r2SCAN+rVV10 predicts that zinc tin nitride (space group P4̄m2) has a formation energy of -0.14 eV per atom.
r²SCAN predicts that beryllium diboride (space group R3̄m) has a formation energy of 0.07 eV per atom. Experiment gives BeB2 (phase not stated) a formation enthalpy of -15.5 kcal/mol (298 K).
r2SCAN+U predicts that MnTiGeO₅ (space group P1̄) has a formation energy of -2.46 eV per atom.
r²SCAN gives ZrN (space group P63/mmc) a formation energy of -1.95 eV per atom. Experiment gives ZrN (Fm-3m) a formation enthalpy of -365.5 kJ/mol (298 K).
r2SCAN+rVV10 gives K2LiAlH6 (space group Fm-3m) a formation energy of -0.38 eV per atom.
r²SCAN gives Tl3MoF6 (space group C2/m) a formation energy of -2.22 eV per atom.
r²SCAN predicts that Lu₆IrO₁₂ (space group R3̄) has a formation energy of -3.23 eV per atom.
r²SCAN gives La₆TeO₁₂ (space group R3̄) a formation energy of -3.27 eV per atom.
r²SCAN gives Sc₃Zr₂N₅ (space group R3̄m) a formation energy of -2.12 eV per atom.
r²SCAN gives Ba₃Hf₄Ta₄O₂₁ (space group Cmcm) a formation energy of -3.46 eV per atom.
r²SCAN predicts that Al₄GeAs₃ (space group P4̄3m) has a formation energy of -0.36 eV per atom.
r2SCAN+D4 predicts that ScNb2N2 (space group R-3m) has a formation energy of -1.51 eV per atom.
r²SCAN gives Ba₃AlN₃ (space group C2/m) a formation energy of -0.87 eV per atom.
r2SCAN+U predicts that GaV₂O₄F (space group C2/m) has a formation energy of -2.47 eV per atom.
r2SCAN+U gives Cu₂Be₅SiO₈ (space group P2/m) a formation energy of -2.53 eV per atom.
r²SCAN predicts that TbGa₃ (space group P6₃/mmc) has a formation energy of -0.60 eV per atom.